Computed values

With HSE06 on r2SCAN geometries, we obtain for an O atom (bonded to 1 In, 1 Ga and 2 Zn; 3.50 Å from the defect) at an O vacancy holding two H (charge +2; as one H on metal and a hydroxyl; the missing O was bonded to 2 In, 1 Ga and 1 Zn; nearest metals Ga at 2.0 Å, In at 2.2 Å, Zn at 2.5 Å, In at 2.5 Å and Zn at 3.2 Å) in amorphous InGaZnO4 (remark: such values missed their lab check; a learned potential made the glass) a C_Q (e²qQ/h) of ¹⁷O of 1.51 MHz.